First-principles data

## gaseous Fe(CO)3(thf), name: tricarbonyl(tetrahydrofuran)iron
B2GP-PLYP-D3(BJ)//ωB97X-D3(BJ) results
remark: not checked against measurements; spin-contaminated; a ground state's spin is unsure
adiabatic IP: 5.97 eV

## gaseous Co(CF3)(CO)3, name: tricarbonyl(trifluoromethyl)cobalt
PBE0-D3(BJ)//ωB97X-D3(BJ) results
remark: not checked against measurements; a ground state's spin is unsure
adiabatic IP: 7.84 eV
E(neutral) − E(anion) with both at the neutral equilibrium geometry: 1.57 eV

## gaseous BMe(hfac), name: (hexafluoroacetylacetonato)(methyl)boron
ωB97M-V//ωB97X-D3(BJ) results
remark: not checked against measurements
adiabatic IP: 7.57 eV

## gaseous CrO2(OEt)2, name: diethoxodioxochromium
PBE0-D3(BJ)//ωB97X-D3(BJ) results
remark: not checked against measurements; the double hybrid and the other functionals disagree; the ion is at best metastable
adiabatic IP: 9.61 eV

## gaseous WCl5(OtBu), name: (tert-butoxo)pentachlorotungsten
B2GP-PLYP-D3(BJ)//ωB97X-D3(BJ) results
remark: not checked against measurements; the ion is at best metastable
adiabatic IP: 9.42 eV

## gaseous SnCl2(OiPr), name: dichloro(isopropoxo)tin
CCSD(T)//ωB97X-D3(BJ) results
remark: not checked against measurements; the ion is at best metastable
adiabatic IP: 8.05 eV

## gaseous Co(CO)2(NCMe), name: (acetonitrile)dicarbonylcobalt
ωB97M-V//ωB97X-D3(BJ) results
remark: not checked against measurements
ionization energy (adiabatic, cation rearranged): 5.69 eV

## gaseous MnI(CO)3, name: tricarbonyliodomanganese
CCSD(T)//ωB97X-D3(BJ) results
remark: not checked against measurements; a large triples correction; a ground state's spin is unsure
adiabatic IP: 7.24 eV

## gaseous CHI3, name: triiodomethane
r2SCAN-D4//ωB97X-D3(BJ) results
remark: not checked against measurements; this method's vertical and adiabatic electronic energies are in an impossible order, so at least one is poor
ionization energy (adiabatic, cation rearranged): 8.86 eV

## gaseous TaF4(NiPr2), name: (diisopropylamido)tetrafluorotantalum
r2SCAN-D4//ωB97X-D3(BJ) results
remark: not checked against measurements; the ion is at best metastable
adiabatic IP: 8.16 eV

## gaseous V(NtBu)H2, name: (tert-butylimido)dihydridovanadium
ωB97M-V//ωB97X-D3(BJ) results
remark: not checked against measurements
ionization energy (adiabatic, cation rearranged): 5.94 eV

## gaseous TaCl3(Me-amd), name: trichloro(N,N'-dimethylacetamidinato)tantalum
ωB97M-V//ωB97X-D3(BJ) results
remark: not checked against measurements
adiabatic IP: 6.07 eV

## gaseous TiPh(OMe)2, name: dimethoxo(phenyl)titanium
ωB97M-V//ωB97X-D3(BJ) results
remark: not checked against measurements
ionization energy (adiabatic, cation rearranged): 6.46 eV

## gaseous ScCl2(thf), name: dichloro(tetrahydrofuran)scandium
ωB97M-V//ωB97X-D3(BJ) results
remark: not checked against measurements
adiabatic IP: 5.87 eV

## gaseous CrO2Et2, name: diethyldioxochromium
r2SCAN-D4//ωB97X-D3(BJ) results
remark: not checked against measurements
ionization energy (adiabatic, cation rearranged): 8.07 eV
E(neutral) − E(anion) with both at the neutral equilibrium geometry: 1.58 eV
adiabatic electron affinity: 2.20 eV
VDE (anion): 2.57 eV

## gaseous GaMe2(NEtMe), name: (ethylmethylamido)dimethylgallium
CCSD(T)//ωB97X-D3(BJ) results
remark: not checked against measurements
adiabatic IP: 7.48 eV

## gaseous TeCl(NiPr2), name: chloro(diisopropylamido)tellurium
B2GP-PLYP-D3(BJ)//ωB97X-D3(BJ) results
remark: not checked against measurements; the ion is at best metastable
adiabatic IP: 7.53 eV

## gaseous BCl2(NiPr2), name: dichloro(diisopropylamino)borane
PBE0-D3(BJ)//ωB97X-D3(BJ) results
remark: not checked against measurements
adiabatic IP: 8.38 eV

## gaseous Ni(OH)(dmamp), name: (1-dimethylamino-2-methyl-2-propoxo)(hydroxo)nickel
ωB97M-V//ωB97X-D3(BJ) results
remark: not checked against measurements
adiabatic IP: 8.07 eV
E(neutral) − E(anion) with both at the neutral equilibrium geometry: 0.23 eV
adiabatic electron affinity: 0.62 eV
VDE (anion): 1.06 eV

## gaseous dmap, name: 1-dimethylamino-2-propoxyl radical
CCSD(T)//ωB97X-D3(BJ) results
remark: not checked against measurements
ionization energy (adiabatic, cation rearranged): 4.25 eV

## gaseous Mg(acac), name: (acetylacetonato)magnesium
ωB97M-V//ωB97X-D3(BJ) results
remark: not checked against measurements
adiabatic IP: 5.82 eV

## gaseous La(OH)(OiPr)2, name: hydroxodiisopropoxolanthanum
PBE0-D3(BJ)//ωB97X-D3(BJ) results
remark: not checked against measurements
adiabatic IP: 8.00 eV
E(neutral) − E(anion) with both at the neutral equilibrium geometry: 0.41 eV
adiabatic electron affinity: 0.47 eV
VDE (anion): 0.62 eV

## gaseous LaCl2(thf), name: dichloro(tetrahydrofuran)lanthanum
ωB97M-V//ωB97X-D3(BJ) results
remark: not checked against measurements
adiabatic IP: 4.81 eV